DFT results

Calculations on an O atom (bonded to 3 Ga; 3.54 Å from the defect) at an O vacancy holding two H (charge +2; as one H on metal and a hydroxyl; the missing O was bonded to 2 Ga and 1 Zn; nearest metals Ga at 1.8 Å, Zn at 1.9 Å, Ga at 2.4 Å, In at 2.8 Å and Zn at 3.6 Å) in melt-quenched amorphous InGaZnO4 (quench rate 270 K/ps) with DFT (r2SCAN) (remark: not checked against measurements; a learned potential made the glass; includes a lasting rearrangement of the glass; without the cell's charged background, about 0.2 eV higher per unit of positive charge; with the core hole its sign may differ) yield an initial-state O 1s core-level shift (CLS) from the mean O binding energy in the defect-free film of 0.73 eV and an initial-state O 1s core-level shift (CLS) from the same atom's binding energy in the pristine structure of 0.34 eV.

Calculations on an O vacancy (charge +2) in amorphous multicomponent oxide with In, Ga and Zn cations in a mole ratio of 5:1:6 with DFT (r2SCAN) (remark: not checked against measurements; a learned potential made the glass; without the cell's charged background, about 0.2 eV higher per unit of positive charge; with the core hole its sign may differ; some sites aren't minima in HSE06; some sites include a lasting rearrangement of the glass) yield an initial-state O 1s core-electron binding energy shift (ΔCEBE) from the same atoms in the defect-free host, averaged over O within 4 Å of the defect, mean of 16 sites sampled of 0.15 eV, an initial-state O 1s BE shift (avg. over O within 4 Å of the defect vs. same atoms without it, min. of 16 sites) of -0.19 eV and a maximum over 16 defect sites of the mean initial-state O 1s core-level binding-energy shift of O atoms within 4 Å of the defect, relative to the same atoms without the defect of 0.40 eV.

With DFT (r2SCAN), we obtain for an O atom (bonded to 1 In and 3 Ga; 3.92 Å from the defect) at an O vacancy holding one H (charge +1; as H on metal; the missing O was bonded to 2 In and 1 Ga; nearest metals Ga at 1.9 Å, In at 2.0 Å, In at 2.1 Å, Ga at 3.4 Å and In at 3.6 Å) in amorphous InGaO_x (In/Ga = 2/1) (remark: not checked against measurements; a learned potential made the glass; without the cell's charged background, about 0.2 eV higher per unit of positive charge; with the core hole its sign may differ) an initial-state O 1s core-level shift (CLS) from the mean O binding energy in the defect-free film of -0.11 eV and an initial-state O 1s core-level shift (CLS) from the same atom's binding energy in the pristine structure of 0.03 eV.

Calculations on an O atom (bonded to 2 In, 1 Ga and 1 Zn; 2.78 Å from the defect) at interstitial H (charge -1; as a hydroxyl; nearest metals Zn at 2.5 Å, In at 2.7 Å, In at 2.7 Å, In at 2.9 Å and Ga at 3.1 Å) in amorphous multicomponent oxide with In, Ga and Zn cations in a mole ratio of 4:2:3 with DFT (r2SCAN) (remark: not checked against measurements; a learned potential made the glass; it may ionize in a larger cell; metals trap two of the electrons, and in HSE06 such forms are almost never as stable as charge +1; without the cell's charged background, about 0.2 eV higher per unit of positive charge; with the core hole its sign may differ) yield an initial-state O 1s core-level shift (CLS) from the mean O binding energy in the defect-free film of 0.21 eV and an initial-state O 1s core-level shift (CLS) from the same atom's binding energy in the pristine structure of -0.26 eV.

Calculations on an O atom (bonded to 3 In and 1 Zn; 2.82 Å from the defect) at interstitial H (charge +1; as a hydroxyl; nearest metals Zn at 2.3 Å, Ga at 2.4 Å, Zn at 2.7 Å, In at 2.8 Å and Ga at 2.9 Å) in amorphous multicomponent oxide with In, Ga and Zn cations in a mole ratio of 3:1:2 with DFT (r2SCAN) (remark: not checked against measurements; a learned potential made the glass; without the cell's charged background, about 0.2 eV higher per unit of positive charge; with the core hole its sign may differ) yield an initial-state O 1s core-level shift (CLS) from the mean O binding energy in the defect-free film of 0.27 eV and an initial-state O 1s core-level shift (CLS) from the same atom's binding energy in the pristine structure of 0.05 eV.

Calculations on an O atom (bonded to 3 Ga; 3.82 Å from the defect) at an O vacancy holding one H (charge -1; as H on metal; the missing O was bonded to 4 Ga; nearest metals Ga at 1.2 Å, Ga at 1.5 Å, Ga at 3.2 Å, Ga at 3.4 Å and Ga at 3.4 Å) in Ga2O3 in the amorphous phase with DFT (r2SCAN) (remark: not checked against measurements; a learned potential made the glass; metals trap two of the electrons, and in HSE06 such forms are almost never as stable as charge +1; without the cell's charged background, about 0.2 eV higher per unit of positive charge; with the core hole its sign may differ) yield an initial-state O 1s core-level shift (CLS) from the mean O binding energy in the defect-free film of 0.50 eV and an initial-state O 1s core-level shift (CLS) from the same atom's binding energy in the pristine structure of -0.02 eV.

Calculations on an O atom (bonded to 1 In and 3 Zn; to 1 In and 2 Zn without the defect; 3.51 Å from the defect) at interstitial H (charge -1; as a hydroxyl; nearest metals Zn at 2.5 Å, Zn at 2.5 Å, In at 2.5 Å, Zn at 2.6 Å and Zn at 2.8 Å) in amorphous InZnO_x (In/Zn = 1/2) with DFT (r2SCAN) (remark: not checked against measurements; a learned potential made the glass; metals trap two of the electrons, and in HSE06 such forms are almost never as stable as charge +1; without the cell's charged background, about 0.2 eV higher per unit of positive charge; with the core hole its sign may differ) yield an initial-state O 1s core-level shift (CLS) from the mean O binding energy in the defect-free film of 0.05 eV and an initial-state O 1s core-level shift (CLS) from the same atom's binding energy in the pristine structure of 0.12 eV.

With DFT (r2SCAN), we obtain for an O atom (bonded to 2 Ga and 1 Zn; to 1 In, 2 Ga and 1 Zn without the defect; 1.92 Å from the defect) at an O vacancy (charge 0; the missing O was bonded to 1 In and 3 Ga; nearest metals In at 1.8 Å, Ga at 2.0 Å, Ga at 2.3 Å, Ga at 2.3 Å and Zn at 3.5 Å) in amorphous multicomponent oxide with In, Ga and Zn cations in a mole ratio of 2:3:1 (remark: not checked against measurements; a learned potential made the glass; with the core hole its sign may differ) an initial-state O 1s core-level shift (CLS) from the mean O binding energy in the defect-free film of 0.57 eV and an initial-state O 1s core-level shift (CLS) from the same atom's binding energy in the pristine structure of 0.48 eV.

With DFT (r2SCAN), we obtain for an O atom (bonded to 4 Zn; 3.59 Å from the defect) at an O vacancy (charge 0; the missing O was bonded to 1 Ga and 2 Zn; nearest metals Ga at 1.4 Å, Zn at 1.6 Å, Zn at 2.2 Å, Ga at 3.1 Å and Ga at 3.5 Å) in amorphous GaZnO_x (Ga/Zn = 1/1) (remark: not checked against measurements; a learned potential made the glass; with the core hole its sign may differ) an initial-state O 1s core-level shift (CLS) from the mean O binding energy in the defect-free film of 0.09 eV and an initial-state O 1s core-level shift (CLS) from the same atom's binding energy in the pristine structure of -0.04 eV.

With DFT (r2SCAN), we obtain for an O atom (bonded to 1 In and 2 Ga; 2.89 Å from the defect) at interstitial H (charge +1; as a hydroxyl; nearest metals Ga at 2.3 Å, Ga at 2.3 Å, Ga at 2.5 Å, Ga at 2.9 Å and In at 3.2 Å) in amorphous InGaO_x (In/Ga = 1/1) (remark: not checked against measurements; a learned potential made the glass; without the cell's charged background, about 0.2 eV higher per unit of positive charge; with the core hole its sign may differ) an initial-state O 1s core-level shift (CLS) from the mean O binding energy in the defect-free film of 0.07 eV and an initial-state O 1s core-level shift (CLS) from the same atom's binding energy in the pristine structure of 0.76 eV.

Calculations on an O atom (bonded to 2 In and 1 Zn; 2.96 Å from the defect) at an O vacancy (charge 0; the missing O was bonded to 3 In and 1 Zn; nearest metals In at 1.7 Å, In at 2.1 Å, Zn at 2.3 Å, In at 2.4 Å and Zn at 3.3 Å) in amorphous multicomponent oxide with In, Ga and Zn cations in a mole ratio of 4:1:1 with DFT (r2SCAN) (remark: not checked against measurements; a learned potential made the glass; it may ionize in a larger cell; with the core hole its sign may differ) yield an initial-state O 1s core-level shift (CLS) from the mean O binding energy in the defect-free film of 0.06 eV and an initial-state O 1s core-level shift (CLS) from the same atom's binding energy in the pristine structure of 0.18 eV.

Calculations on an O atom (neighbours In at 2.13 Å (which has 6 O), In at 2.18 Å (3 O), In at 2.22 Å (5 O), In at 2.32 Å (5 O); 2.04 Å from the defect) at an O vacancy holding one H (charge -1; as H on metal; the missing O was bonded to 3 In and 1 Zn; nearest metals In at 1.8 Å, In at 2.0 Å, Zn at 2.1 Å, In at 3.2 Å and In at 3.4 Å) in amorphous InZnO_x (In/Zn = 2/1) with DFT (r2SCAN) (remark: not checked against measurements; a learned potential made the glass; it may ionize in a larger cell; metals trap two of the electrons, and in HSE06 such forms are almost never as stable as charge +1; includes a lasting rearrangement of the glass; without the cell's charged background, about 0.2 eV higher per unit of positive charge; with the core hole its sign may differ) yield an initial-state O 1s core-level shift (CLS) from the mean O binding energy in the defect-free film of -0.01 eV and an initial-state O 1s core-level shift (CLS) from the same atom's binding energy in the pristine structure of 0.46 eV.

With DFT (r2SCAN), we obtain for an O atom (bonded to 3 In; 2.95 Å from the defect) at an O vacancy holding one H (charge +1; as H on metal; the missing O was bonded to 4 In; nearest metals In at 2.2 Å, In at 2.2 Å, In at 2.5 Å, In at 3.1 Å and Zn at 3.4 Å) in amorphous multicomponent oxide with In, Ga and Zn cations in a mole ratio of 10:1:1 (remark: not checked against measurements; a learned potential made the glass; without the cell's charged background, about 0.2 eV higher per unit of positive charge; with the core hole its sign may differ) an initial-state O 1s core-level shift (CLS) from the mean O binding energy in the defect-free film of -0.10 eV and an initial-state O 1s core-level shift (CLS) from the same atom's binding energy in the pristine structure of -0.10 eV.

Calculations on an O atom (bonded to 4 Zn; 3.73 Å from the defect) at interstitial H (charge -1; as a hydroxyl; nearest metals Zn at 2.3 Å, Zn at 2.5 Å, Zn at 2.6 Å, In at 2.7 Å and Zn at 3.0 Å) in amorphous In-Zn oxide (In:Zn = 1:3) with DFT (r2SCAN) (remark: not checked against measurements; a learned potential made the glass; it may ionize in a larger cell; metals trap two of the electrons, and in HSE06 such forms are almost never as stable as charge +1; without the cell's charged background, about 0.2 eV higher per unit of positive charge; with the core hole its sign may differ) yield an initial-state O 1s core-level shift (CLS) from the mean O binding energy in the defect-free film of 0.27 eV and an initial-state O 1s core-level shift (CLS) from the same atom's binding energy in the pristine structure of 0.08 eV.

Calculations on an O atom (bonded to 1 In and 2 Ga; 3.36 Å from the defect) at interstitial H (charge -1; as H on metal; nearest metals Ga at 1.5 Å, Ga at 2.8 Å, Ga at 3.1 Å, Ga at 3.3 Å and In at 3.4 Å) in amorphous In-Ga oxide (In:Ga = 1:5) with DFT (r2SCAN) (remark: not checked against measurements; a learned potential made the glass; usually not the lowest form at this charge; without the cell's charged background, about 0.2 eV higher per unit of positive charge; with the core hole its sign may differ) yield an initial-state O 1s core-level shift (CLS) from the mean O binding energy in the defect-free film of -0.35 eV and an initial-state O 1s core-level shift (CLS) from the same atom's binding energy in the pristine structure of -0.10 eV.

With DFT (r2SCAN), we obtain for an O atom (bonded to 1 Ga and 2 Zn; 3.76 Å from the defect) at interstitial H (charge -1; as a hydroxyl; nearest metals Zn at 2.4 Å, Ga at 2.6 Å, Ga at 2.7 Å, Zn at 3.0 Å and Ga at 3.0 Å) in amorphous In-Ga-Zn oxide (In:Ga:Zn = 1:1:2) (remark: not checked against measurements; a learned potential made the glass; metals trap two of the electrons, and in HSE06 such forms are almost never as stable as charge +1; without the cell's charged background, about 0.2 eV higher per unit of positive charge; with the core hole its sign may differ) an initial-state O 1s core-level shift (CLS) from the mean O binding energy in the defect-free film of -0.14 eV and an initial-state O 1s core-level shift (CLS) from the same atom's binding energy in the pristine structure of -0.12 eV.

With DFT (r2SCAN), we obtain for an O atom (bonded to 2 Ga and 1 Zn; 3.08 Å from the defect) at an O vacancy (charge +2; the missing O was bonded to 2 Ga and 1 Zn; nearest metals Zn at 2.2 Å, Ga at 2.3 Å, Ga at 2.3 Å, Ga at 3.0 Å and Ga at 3.2 Å) in amorphous multicomponent oxide with In, Ga and Zn cations in a mole ratio of 1:2:1 (remark: not checked against measurements; a learned potential made the glass; without the cell's charged background, about 0.2 eV higher per unit of positive charge; with the core hole its sign may differ) an initial-state O 1s core-level shift (CLS) from the mean O binding energy in the defect-free film of 0.24 eV and an initial-state O 1s core-level shift (CLS) from the same atom's binding energy in the pristine structure of 0.36 eV.

With DFT (r2SCAN), we obtain for an O atom (bonded to 4 Zn; 3.44 Å from the defect) at interstitial H (charge -1; as H on metal; nearest metals Zn at 1.7 Å, Zn at 1.9 Å, Zn at 2.3 Å, Zn at 2.6 Å and Zn at 3.1 Å) in amorphous InZnO_x (In/Zn = 1/5) (remark: not checked against measurements; a learned potential made the glass; usually not the lowest form at this charge; without the cell's charged background, about 0.2 eV higher per unit of positive charge; with the core hole its sign may differ) an initial-state O 1s core-level shift (CLS) from the mean O binding energy in the defect-free film of 0.06 eV and an initial-state O 1s core-level shift (CLS) from the same atom's binding energy in the pristine structure of -0.05 eV.

Calculations on an O atom (bonded to 3 Ga and 1 Zn; to 2 Ga and 1 Zn without the defect; 1.85 Å from the defect) at an O vacancy (charge +2; the missing O was bonded to 3 Ga; nearest metals Ga at 1.9 Å, Ga at 1.9 Å, Ga at 2.4 Å, Zn at 2.7 Å and Zn at 3.1 Å) in amorphous In-Ga-Zn oxide (In:Ga:Zn = 1:3:2) with DFT (r2SCAN) (remark: not checked against measurements; a learned potential made the glass; without the cell's charged background, about 0.2 eV higher per unit of positive charge; with the core hole its sign may differ) yield an initial-state O 1s core-level shift (CLS) from the mean O binding energy in the defect-free film of 1.76 eV and an initial-state O 1s core-level shift (CLS) from the same atom's binding energy in the pristine structure of 1.60 eV.

With DFT (r2SCAN), we obtain for an O atom (bonded to 1 Ga and 3 Zn; 2.98 Å from the defect) at an O vacancy holding one H (charge -1; as H on metal; the missing O was bonded to 4 Zn; nearest metals Zn at 1.4 Å, Zn at 1.6 Å, Zn at 1.8 Å, Zn at 2.2 Å and Zn at 3.6 Å) in amorphous Ga-Zn oxide (Ga:Zn = 1:5) (remark: not checked against measurements; a learned potential made the glass; metals trap two of the electrons, and in HSE06 such forms are almost never as stable as charge +1; without the cell's charged background, about 0.2 eV higher per unit of positive charge; with the core hole its sign may differ) an initial-state O 1s core-level shift (CLS) from the mean O binding energy in the defect-free film of 0.45 eV and an initial-state O 1s core-level shift (CLS) from the same atom's binding energy in the pristine structure of -0.20 eV.

Calculations on an O atom (bonded to 2 Ga and 1 Zn; 2.60 Å from the defect) at an O vacancy holding one H (charge -1; as H on metal; the missing O was bonded to 3 Ga; nearest metals Ga at 1.5 Å, Ga at 1.7 Å, Ga at 2.1 Å, Ga at 3.2 Å and Ga at 3.4 Å) in amorphous GaZnO_x (Ga/Zn = 5/1) with DFT (r2SCAN) (remark: not checked against measurements; a learned potential made the glass; metals trap two of the electrons, and in HSE06 such forms are almost never as stable as charge +1; without the cell's charged background, about 0.2 eV higher per unit of positive charge; with the core hole its sign may differ) yield an initial-state O 1s core-level shift (CLS) from the mean O binding energy in the defect-free film of -0.55 eV and an initial-state O 1s core-level shift (CLS) from the same atom's binding energy in the pristine structure of -0.38 eV.

Calculations on an O atom (bonded to 2 In and 2 Zn; 3.18 Å from the defect) at an O vacancy (charge 0; the missing O was bonded to 2 In and 2 Zn; nearest metals Zn at 1.6 Å, In at 1.9 Å, In at 2.2 Å, Zn at 2.4 Å and In at 3.5 Å) in amorphous In-Ga-Zn oxide (In:Ga:Zn = 2:1:1) with DFT (r2SCAN) (remark: not checked against measurements; a learned potential made the glass; with the core hole its sign may differ) yield an initial-state O 1s core-level shift (CLS) from the mean O binding energy in the defect-free film of 0.37 eV and an initial-state O 1s core-level shift (CLS) from the same atom's binding energy in the pristine structure of 0.15 eV.